{"formula": "wurtzite aluminum nitride", "xc": "r2SCAN meta-GGA", "percent change of axes for 1 percent of volume (a)": 0.32, "percent change of axes for 1 percent of volume (c)": 0.36}
{"formula": "ScNiAl2", "sg": "Cmcm", "xc": "r2SCAN meta-GGA", "percent change of axes for 1 percent of volume (a)": 0.26, "percent change of axes for 1 percent of volume (b)": 0.39, "percent change of axes for 1 percent of volume (c)": 0.35}